Simulation summary

## ScZn11Si (space group C2/m, monoclinic)
r²SCAN results
spectral extent of optical hyperbolicity: 0.00 eV
mean imaginary part of the interband dielectric function from 800 to 2500 nm: 53

## Ti2MoIr (space group P4/mmm)
r²SCAN results
spectral extent of optical hyperbolicity: 0.00 eV
mean imaginary part of the interband dielectric function from 800 to 2500 nm: 33

## TaNbWMo3 (space group P21/m, monoclinic)
r²SCAN results
spectral extent of optical hyperbolicity: 0.00 eV
mean imaginary part of the interband dielectric function from 800 to 2500 nm: 38

## Ca6Au5Sn (space group Immm, orthorhombic)
r²SCAN results
spectral extent of optical hyperbolicity: 0.00 eV
mean imaginary part of the interband dielectric function from 800 to 2500 nm: 31

## La3CuN (space group P4/mbm)
r²SCAN+rVV10 results
spectral extent of optical hyperbolicity: 0.00 eV
mean imaginary part of the interband dielectric function from 800 to 2500 nm: 36

## La2NiAu (space group Pmn21, orthorhombic)
r²SCAN results
spectral extent of optical hyperbolicity: 0.00 eV
mean imaginary part of the interband dielectric function from 800 to 2500 nm: 39

## Ca2NiSn6 (space group Amm2, orthorhombic)
r²SCAN results
spectral extent of optical hyperbolicity: 0.00 eV
mean imaginary part of the interband dielectric function from 800 to 2500 nm: 33

## La6Ni4RuAl3Sn (space group P-6m2)
r²SCAN results
spectral extent of optical hyperbolicity: 0.00 eV
mean imaginary part of the interband dielectric function from 800 to 2500 nm: 39

## TaS2 (space group R-3m, rhombohedral)
r²SCAN+rVV10 results
spectral extent of optical hyperbolicity: 0.44 eV
mean imaginary part of the interband dielectric function from 800 to 2500 nm: 4.7

## Y2GaSi3 (space group Imm2, orthorhombic)
r²SCAN results
spectral extent of optical hyperbolicity: 0.00 eV
mean imaginary part of the interband dielectric function from 800 to 2500 nm: 37

## Y6RhAu5 (space group Immm, orthorhombic)
r²SCAN results
spectral extent of optical hyperbolicity: 0.00 eV
mean imaginary part of the interband dielectric function from 800 to 2500 nm: 23

## SrRhPb (space group C2/m)
r²SCAN results
spectral extent of optical hyperbolicity: 0.00 eV
mean imaginary part of the interband dielectric function from 800 to 2500 nm: 25

## Y3Ni2Rh2Si4 (space group Immm, orthorhombic)
r²SCAN results
spectral extent of optical hyperbolicity: 0.00 eV
mean imaginary part of the interband dielectric function from 800 to 2500 nm: 38

## ordered Ba0.5Sr0.5Cu (space group P-6m2, hexagonal)
r²SCAN+rVV10 results
spectral extent of optical hyperbolicity: 0.00 eV
mean imaginary part of the interband dielectric function from 800 to 2500 nm: 29

## Cu8Al2Ge (space group C2/m, monoclinic)
r²SCAN results
spectral extent of optical hyperbolicity: 0.00 eV
mean imaginary part of the interband dielectric function from 800 to 2500 nm: 32

## YNi4Al (space group Cmmm, orthorhombic)
r²SCAN results
spectral extent of optical hyperbolicity: 0.00 eV
mean imaginary part of the interband dielectric function from 800 to 2500 nm: 45